Calculations on TaV2Ni6Zn3 (Cmmm) with WC (remark: doubtful: it includes the strain energy of another functional's geometry) yield an enthalpy of mixing ΔH_mix from the P4/mmm end members VNi2Zn and TaNi2Zn of -7.787 meV per atom.